First-principles data

* ordered InP0.75As0.25 in Cm, no. 8: DFT (r2SCAN) electron band mass 0.06 m_0
* In2GaAlO6 in R3, +0.75% uniaxial strain along [0001]: DFT (PBE) electron band mass 0.21 m_0
* BaMgTe4 in P2_1/c, no. 14: DFT (PBEsol) electron band mass 0.36 m_0
* Al2PAs in Cc: PBE+D3(BJ) (remark: doubtful) electron band mass 0.32 m_0